Q: What does r2SCAN (VASP, relaxed) give for Al_i in the a-Ti₀.₅₀(Si,Ge)0.50 layer of a contact to Si₀.₅Ge₀.₅ (site 1, coordination 1 Ti + 2 Ge + 1 Si, sample 11)?
A: The segregation energy from the bulk is 0.0457 eV, the shift of the electron barrier is -0.0973 eV and the volume added by the dopant is 0.677 Å³.

Task: estimate the kinetic Monte Carlo on BEEF-vdW (Quantum ESPRESSO) result for the silver (111) surface with adsorbed O from an O₂ exposure of 1000 × 10⁻⁶ Torr·s at 250 K.
Answer: oxygen coverage 0.00 ML

Q: What does PET-MAD (a learned potential) give for N hopping along Sn(for Si⁰)-Ge(for Si³⁺)-S(for O) at a rough Si(001)/SiO2 interface (entry 19: Si-Si 2.35 Å, Si-O-Si 140°)?
A: The formation energy relative to the atom in crystalline Si is -0.212 eV and the migration barrier is 2.07 eV.

Q: What does the mean of r2SCAN and BEEF-vdW give for O2 on Ru(0001) at +2% strain, with oxygen at 3/8 ML, beside the pair?
A: The O2 dissociation barrier is 0.00 eV, the O2 dissociative adsorption energy is -3.93 eV and the work function before O2 arrives is 5.63 eV.

Q: What does PET-MAD (a learned potential) give for chemisorbed O on 1 ML Rh/Ru(0001) after dosing 30 L of O₂ at 200 K?
A: The adsorption energy of the last O atoms is -1.37 eV and the mean O adsorption energy is -2.28 eV.

Q: What does a tunnelling model on r2SCAN (VASP, relaxed) give for B for Si in plane 5 (site 1, with 4 Si as neighbours) at a contact of amorphous Ti0.50Si0.50 on Si, sample 2?
A: The log10 of the contact resistivity in Ω cm² is -9.33.

Task: estimate the r2SCAN (VASP) result for O adsorbed on monolayer V on Os/Ru(0001).
Answer: O adsorption energy at 1/4 ML -6.34 eV, O adsorption energy from 1/4 to 1/2 ML -5.20 eV, O adsorption energy from 1/2 to 1 ML -4.21 eV and upright O vibration at 1/4 ML 524 cm⁻¹

Q: What does r2SCAN (our DFT code, relaxing) give for a (202̄1) grain boundary in Ru with interstitial O at site 2?
A: The segregation energy per defect is -0.928 eV, the excess volume is 0.336 Å and the specific resistance is 0.6115 fΩ m².

Q: What does r2SCAN (CP2K, on a learned potential's structure) give for a (10-14) grain boundary in Ru with C in hole 1?
A: The specific resistance is 0.6706 fΩ m².

Task: estimate the PET-MAD (a learned potential) result for B migration along the Si⁰–Si²⁺–O path at the Si(001)/SiO₂ interface (model B, entry 55, Si–Si bond length 2.36 Å, Si–O–Si bond angle 153°).
Answer: energy change in the hop -0.708 eV and migration barrier 1.29 eV

Task: estimate the MP2 (PySCF) result for HF attack on F(H₃C)₂Si–OCF₃.
Answer: barrier 1.026 eV and reaction energy -0.294 eV

Q: What does the mean of r2SCAN and BEEF-vdW give for the tungsten (110) surface with adsorbed O from an O₂ exposure of 30 × 10⁻⁶ Torr·s at 400 K?
A: The adsorption energy of the last O atoms is -3.76 eV and the mean O adsorption energy is -3.95 eV.